DFT results

Cd6S5O [R3] | PBEsol | energy of mixing from CdO and CdS in the P63mc structure: 23.12 meV/atom